DFT results

compound & symmetry & system & method & ΔH$_f$ [eV atom⁻¹] \\
\hline
PtPoO4 & C2/c & - & r²SCAN+rVV10 & -0.91 \\
V2AlB6 & R-3m & no spin & r2SCAN & -0.52 \\